Simulation summary

When Mn₂V₂Cr₃Ru in Pmmm is calculated with PBEsol+DMFT, the maximum dynamically screened moment of a d shell in the paramagnetic state is 1.842 Bohr magnetons and the maximum instantaneous local moment of a d shell is 2.611 Bohr magnetons. When FePd₂Ni in P2/m is calculated with PBEsol+DMFT, the maximum dynamically screened moment of a d shell in the paramagnetic state is 2.841 Bohr magnetons and the maximum instantaneous local moment of a d shell is 2.969 Bohr magnetons. When AgCo₄Ni₃ in C2/m is calculated with PBEsol+DMFT, the maximum dynamically screened moment of a d shell in the paramagnetic state is 1.140 Bohr magnetons, the maximum instantaneous local moment of a d shell is 1.717 Bohr magnetons and the QP mass enhancement is 2.888. We ran PBEsol+DMFT on CoV in Pm3̄m (uniaxial [110] strain of -1%) and found that its maximum dynamically screened moment of a d shell in the paramagnetic state is 0.727 Bohr magnetons, its maximum instantaneous local moment of a d shell is 1.953 Bohr magnetons and its QP mass enhancement is 2.015. When Fe₂Co₃MnNi₂ in Cmmm is calculated with PBEsol+DMFT (remark: not the ground state), the maximum dynamically screened moment of a d shell in the paramagnetic state is 2.108 Bohr magnetons and the maximum instantaneous local moment of a d shell is 2.794 Bohr magnetons. When Lu2TaNbO8 in P2 (on the lattice of Gd2TaNbO8) is calculated with PBEsol+DMFT, the maximum dynamically screened moment of a d shell in the paramagnetic state is 0.031 Bohr magnetons and the maximum instantaneous local moment of a d shell is 1.363 Bohr magnetons. When FePt₂Zn in P4/mmm ((001) plane strained biaxially by -1.2%) is calculated with PBEsol+DMFT, the maximum dynamically screened moment of a d shell in the paramagnetic state is 2.656 Bohr magnetons and the maximum instantaneous local moment of a d shell is 2.857 Bohr magnetons. When HfV2SSe5 in P3m1 (on the lattice of HfZr2SSe5) is calculated with PBEsol+DMFT, the maximum dynamically screened moment of a d shell in the paramagnetic state is 1.376 Bohr magnetons, the maximum instantaneous local moment of a d shell is 2.099 Bohr magnetons and the QP mass enhancement is 2.392. We ran PBEsol+DMFT on TiP in Fm-3m (on the lattice of ScP) and found that its maximum dynamically screened moment of a d shell in the paramagnetic state is 0.237 Bohr magnetons, its maximum instantaneous local moment of a d shell is 1.612 Bohr magnetons and its QP mass enhancement is 1.285. We ran PBEsol+DMFT on Lu₃CuO₆ in P1̄ (uniaxial [010] strain of -1.5%) and found that its maximum dynamically screened moment of a d shell in the paramagnetic state is 0.000 Bohr magnetons and its maximum instantaneous local moment of a d shell is 0.813 Bohr magnetons. We ran PBEsol+DMFT on TaNiB in Cmcm (P = 4 GPa) and found that its maximum dynamically screened moment of a d shell in the paramagnetic state is 0.060 Bohr magnetons, its maximum instantaneous local moment of a d shell is 1.042 Bohr magnetons and its QP mass enhancement is 1.189. When Fe₄CoPd₃B₄ in Amm2 (lattice fixed to that of Fe₄CoNi₃B₄) is calculated with PBEsol+DMFT, the maximum dynamically screened moment of a d shell in the paramagnetic state is 1.495 Bohr magnetons, the maximum instantaneous local moment of a d shell is 2.176 Bohr magnetons and the QP mass enhancement is 2.514. When Fe4CoSn2 in R-3m is calculated with PBEsol+DMFT, the maximum dynamically screened moment of a d shell in the paramagnetic state is 2.145 Bohr magnetons and the maximum instantaneous local moment of a d shell is 2.490 Bohr magnetons. We ran PBEsol+DMFT on Na₂ScTiO₄ in P2/m ((001) plane strained biaxially by +0.8%) and found that its maximum dynamically screened moment of a d shell in the paramagnetic state is 0.924 Bohr magnetons and its maximum instantaneous local moment of a d shell is 1.329 Bohr magnetons. When Gd₆CoTe₂ in P6̄2m (-3% axial strain along [0001] at fixed cross-section) is calculated with PBEsol+DMFT, the maximum dynamically screened moment of a d shell in the paramagnetic state is 0.146 Bohr magnetons, the maximum instantaneous local moment of a d shell is 1.452 Bohr magnetons and the QP mass enhancement is 1.052. We ran PBEsol+DMFT on C₁₂H₂₄MnN₆O₂S₄ in P2₁/c (P = 4 GPa) and found that its maximum dynamically screened moment of a d shell in the paramagnetic state is 4.724 Bohr magnetons and its maximum instantaneous local moment of a d shell is 4.753 Bohr magnetons.